First-principles data

rev-vdW-DF2 gives TiAs2O6F2 [P-3m1] (in the TiP2O6F2 lattice) (remark: doubtful) a harmonic mean of the directional hole effective masses of 1.790 m₀.
PET-OMat-S (machine-learned potential) predicts that FeSnPb [Ima2] has a bulk elastic modulus of 57 GPa.